DFT results

[r2SCAN molecular dynamics] amorphous SiO2 with 2.1 OSiMe3 and 2.1 OH per nm², recoil ejection of H from the surface, kick along the outward normal to the H atom, which has 1 H-O bond to the surface and lies 3.80 Å below the highest atom, 1.45 nm² cell at 0 K, one trajectory after a recoil of 8.55 eV (remark: a learned potential made the glass): local magnetic moment in the atomic spheres of the H at 15.12 fs = 0.20 μ_B, local magnetic moment in the atomic spheres of the H at 18.27 fs = 0.29 μ_B, local magnetic moment in the atomic spheres of the H at 21.54 fs = 0.36 μ_B, local magnetic moment in the atomic spheres of the H at 24.84 fs = 0.38 μ_B, local magnetic moment in the atomic spheres of the H at 28.13 fs = 0.38 μ_B, local magnetic moment in the atomic spheres of the H at 31.43 fs = 0.38 μ_B